First-principles data

LuNiAlSi$_{2}$ (space group I$\bar{4}$m2) / DFT (r2SCAN) / formation energy from the elements -0.60 eV atom⁻¹
LiAlAsCl$_{7}$ (space group P6$_{3}$mc) / r2SCAN+D4 / formation energy from the elements -1.48 eV atom⁻¹
ThCu$_{2}$P$_{2}$ (space group P$\bar{3}$m1) / DFT (r2SCAN) / formation energy from the elements -0.88 eV atom⁻¹
CoB (space group Cmcm) / DFT (PBE) / formation energy from the elements -0.38 eV atom⁻¹
pyrite-type PtP2 (space group Pa-3) / HSEsol / formation energy from the elements -0.90 eV atom⁻¹
BaCrSe2 (space group Pmmn) / DFT (r2SCAN) / formation energy from the elements -1.52 eV atom⁻¹
TaTe$_{2}$ (space group P$\bar{3}$m1) / r2SCAN+D4 / formation energy from the elements -0.40 eV atom⁻¹
HfCl$_{2}$ (space group R3m) / r2SCAN+rVV10 / formation energy from the elements -1.87 eV atom⁻¹
Na2FeAuAs2 (space group P-4m2) / DFT (r2SCAN) / formation energy from the elements -0.36 eV atom⁻¹
Ba$_{5}$Mn$_{6}$C$_{2}$P$_{6}$ (space group I4/mmm) / DFT (r2SCAN) / formation energy from the elements -0.84 eV atom⁻¹
LiMnFe$_{2}$O$_{4}$ (space group I$\bar{4}$m2) / DFT (r2SCAN) / formation energy from the elements -1.73 eV atom⁻¹
LiLaTa$_{2}$O$_{7}$ (space group I$\bar{4}$m2) / hybrid DFT (HSE06) / formation energy from the elements -3.04 eV atom⁻¹
K4Pb3O8 (space group R-3m) / DFT (r2SCAN) / formation energy from the elements -1.24 eV atom⁻¹
GdYb$_{3}$O$_{4}$F (space group R3m) / DFT (r2SCAN) / formation energy from the elements -3.38 eV atom⁻¹
HfCoC$_{2}$ (space group P4/nmm) / DFT (r2SCAN) / formation energy from the elements -0.29 eV atom⁻¹
LiNiWCl$_{6}$ (space group P222$_{1}$) / r2SCAN+U+rVV10 / formation energy from the elements -1.21 eV atom⁻¹